formula, symmetry, method, density [g/cm3], atomization energy per atom [eV per atom], total density of states (TDOS) at E_F [per eV per atom]
Mn3Ru3SiAs2, P-62m, DFT (r2SCAN), 8.34, 4.85, 0.08